First-principles data

compound	system	functional	remark	BE(Co 2p3/2) relative to the Fermi edge with single-line experimental calibration [eV]
uncovered (0001) face of cobalt	surface Co atom (bonded to 9 Co, and to Cl of the adsorbate; 0.1 Å above the adsorbate-free surface's top heavy atom; one of 3 alike) beside reacted SiMe3Cl (split into C2H6Si (on Co), CH3 (on Co) and Cl (on Co)), surface concentration Γ = 1.19 nm⁻²	RPBE ΔSCF on r2SCAN+rVV10 geometries	its lab check passed, but had no case like this; its calibration, in a metal, may not carry over; other products may be lower; about the mean of a spin-split line	778.11